Simulation summary

With HSE06 on r²SCAN geometries, we obtain for a Zn atom (bonded to 5 O at 1.99 to 2.15 Å) in a-InZnO (In:Zn = 1:2) (quenched, defect-free, sample ID 5) (remark: such values missed their lab check; a learned potential made the glass) a C_Q(⁶⁷Zn) of -6.4 MHz. Calculations on a Zn atom (bonded to 5 O; 2.81 Å from the defect) at an O vacancy with one H 2.7 Å away (charge -1; as H on metal; the missing O was bonded to 1 In and 3 Zn; the metals nearest to the vacant site are Zn at 1.6 Å, Zn at 1.8 Å, In at 2.0 Å, Zn at 2.2 Å and Zn at 3.1 Å) in amorphous In-Ga-Zn-O (In:Ga:Zn = 5:1:6) with LAK on r²SCAN geometries (remark: such values missed their lab check; a learned potential made the glass; it may ionize in a larger cell; metals trap two of the electrons, and in HSE06 such forms are almost never as stable as charge +1) yield a C_Q(⁶⁷Zn) of 29.0 MHz. Calculations on a Zn atom (bonded to 4 O at 1.91 to 2.10 Å) in amorphous In-Zn oxide (In:Zn = 1:3) (defect-free, quenched sample 7) with r²SCAN (remark: such values missed their lab check; a learned potential made the glass) yield a C_Q(⁶⁷Zn) of -22.7 MHz and a η_Q of 0.57. Calculations on a Zn atom (bonded to 4 O and 1 H; to 4 O without the defect; 1.97 Å from the defect) at interstitial H (charge -1; as H on metal; nearest metals Zn at 1.6 Å, Zn at 1.7 Å, Zn at 2.0 Å, Zn at 2.7 Å and Zn at 3.4 Å) in a-GaZnO (Ga:Zn = 1:2) with LAK on r²SCAN geometries (remark: such values missed their lab check; a learned potential made the glass; usually not the lowest form at this charge) yield a C_Q(⁶⁷Zn) of 19.9 MHz. With HSE06 on r²SCAN geometries, we obtain for a Zn atom (bonded to 4 O at 1.96 to 2.06 Å) (the lower in coupling of 2 such) in a-InZnO (In:Zn = 1:5) (quenched, defect-free, sample ID 4) (remark: such values missed their lab check; a learned potential made the glass) a C_Q(⁶⁷Zn) of 34.5 MHz. Calculations on a Zn atom (bonded to 5 O at 1.96 to 2.39 Å) in amorphous In-Ga-Zn-O (In:Ga:Zn = 1:2:1) (quenched, defect-free, sample ID 5) with HSE06 on r²SCAN geometries (remark: such values missed their lab check; a learned potential made the glass) yield a C_Q(⁶⁷Zn) of -18.5 MHz. With LAK on r²SCAN geometries, we obtain for a Zn atom (with a share of the trapped electrons; neighbours O at 1.97, 2.08 and 2.12 Å; nearest metal In at 2.59 Å; 4.32 Å from the defect) at interstitial H (charge -1; as a hydroxyl; nearest metals Zn at 2.4 Å, Zn at 2.4 Å, Ga at 2.6 Å, In at 2.7 Å and Ga at 3.0 Å) in amorphous In-Ga-Zn-O (In:Ga:Zn = 1:3:6) (remark: such values missed their lab check; a learned potential made the glass; metals trap two of the electrons, and in HSE06 such forms are almost never as stable as charge +1; includes a lasting rearrangement of the glass) a C_Q(⁶⁷Zn) of 25.4 MHz and a η_Q of 0.54. Calculations on a Zn atom (bonded to 4 O; 3.98 Å from the defect) at an O vacancy holding two H (charge 0; as two H on metals; the missing O was bonded to 1 In and 2 Ga; nearest metals Ga at 2.1 Å, In at 2.1 Å, Ga at 2.4 Å, Ga at 3.2 Å and In at 3.7 Å) in amorphous In-Ga-Zn-O (In:Ga:Zn = 3:2:1) with HSE06 on r²SCAN geometries (remark: such values missed their lab check; a learned potential made the glass) yield a C_Q(⁶⁷Zn) of 27.6 MHz. Calculations on a Zn atom (bonded to 4 O; 3.45 Å from the defect) at an O vacancy holding one H (charge -1; as H on metal; the missing O was bonded to 1 Ga and 3 Zn; nearest metals Ga at 1.6 Å, Zn at 1.7 Å, Zn at 2.1 Å, Zn at 2.2 Å and Zn at 3.0 Å) in a-GaZnO (Ga:Zn = 1:5) with r²SCAN (remark: such values missed their lab check; a learned potential made the glass; it may ionize in a larger cell; metals trap two of the electrons, and in HSE06 such forms are almost never as stable as charge +1) yield a C_Q(⁶⁷Zn) of 20.6 MHz and a η_Q of 0.53. With HSE06 on r²SCAN geometries, we obtain for a Zn atom (with a share of the trapped electrons; neighbours O at 2.03, 2.08 and 2.09 Å; nearest metal Ga at 2.50 Å; 1.66 Å from the defect) at an O vacancy holding one H (charge -1; as H on metal; the missing O was bonded to 2 Ga and 1 Zn; nearest metals Zn at 1.7 Å, Ga at 1.7 Å, Ga at 2.1 Å, Zn at 3.4 Å and Ga at 3.5 Å) in a-GaZnO (Ga:Zn = 1:1) (remark: such values missed their lab check; a learned potential made the glass; metals trap two of the electrons) a C_Q(⁶⁷Zn) of -17.9 MHz and a η_Q of 0.39. Calculations on a Zn atom (bonded to 4 O; 3.64 Å from the defect) at interstitial H (charge -1; as a hydroxyl; nearest metals Ga at 2.3 Å, Ga at 2.3 Å, Zn at 3.0 Å, Ga at 3.0 Å and Ga at 3.1 Å) in amorphous Ga-Zn oxide (Ga:Zn = 5:1) with r²SCAN (remark: such values missed their lab check; a learned potential made the glass; the structure isn't a minimum in HSE06; metals trap two of the electrons) yield a C_Q(⁶⁷Zn) of 23.1 MHz and a η_Q of 0.54. Calculations on a Zn atom (bonded to 3 O and 1 H; to 4 O without the defect; 1.72 Å from the defect) at an O vacancy holding one H (charge +1; as H on metal; the missing O was bonded to 1 Ga and 3 Zn; nearest metals Zn at 1.8 Å, Zn at 2.0 Å, Zn at 2.3 Å, Ga at 2.9 Å and Zn at 3.4 Å) in amorphous In-Ga-Zn oxide (In:Ga:Zn = 2:1:3) with r²SCAN (remark: such values missed their lab check; a learned potential made the glass) yield a C_Q(⁶⁷Zn) of -9.2 MHz and a η_Q of 0.65. With LAK on r²SCAN geometries, we obtain for a Zn atom (bonded to 4 O; 3.48 Å from the defect) at an O vacancy (charge +2; the missing O was bonded to 3 In; nearest metals In at 2.3 Å, In at 2.4 Å, In at 2.5 Å, Zn at 3.2 Å and In at 3.4 Å) in amorphous In-Ga-Zn-O (In:Ga:Zn = 2:1:2) (remark: such values missed their lab check; a learned potential made the glass; includes a lasting rearrangement of the glass) a C_Q(⁶⁷Zn) of -18.9 MHz. Calculations on a Zn atom (bonded to 4 O; 3.20 Å from the defect) at an O vacancy (charge 0; the missing O was bonded to 3 In; nearest metals In at 2.0 Å, In at 2.3 Å, In at 2.6 Å, Zn at 3.2 Å and Zn at 3.3 Å) in a-InZnO (In:Zn = 1:1) with HSE06 on r²SCAN geometries (remark: such values missed their lab check; a learned potential made the glass; it may ionize in a larger cell) yield a C_Q(⁶⁷Zn) of 22.4 MHz.